Simulation summary

crystal; symmetry; case; theory; near-Fermi-level density of states (DOS, window half-width ≈ 0.2 eV) [states/eV per atom]
HfVGe; #139; (001) slab, 21.6 Å film; DFT-PBE; 0.649
alpha-Ti; P63/mmc; (0001) surface, 7.0 Å film; LDA (VWN); 2.146